First-principles data

| Crystal | Symmetry | Method | Result | experimental value |
|---|---|---|---|---|
| monoclinic zirconium molybdate (ZrMo<sub>2</sub>O<sub>8</sub>) | No. 12 | r2SCAN+rVV10 | shear modulus of elasticity 27.6 GPa; Young's modulus of elasticity 63.9 GPa; Poisson's ratio σ 0.16; density 4.35 g cm⁻³; inverse volume compressibility 20.7 GPa; elastic anisotropy index Aᵁ 3.5 | bulk modulus = 19.1 GPa (δ); ZrMo2O8 (phase not stated): density = 3.9 g/cm³ |
| trigonal CoMnWO<sub>6</sub> | No. 163 | r2SCAN+U | total magnetic moment per atom 0.00 μB/atom | - |